B2GP-PLYP-D3(BJ)//ωB97X-D3(BJ) gives the gas-phase dissociation GeBr2I2 → GeBr2I + I (remark: not checked against measurements) a bond dissociation energy at 0 K of 2.41 eV.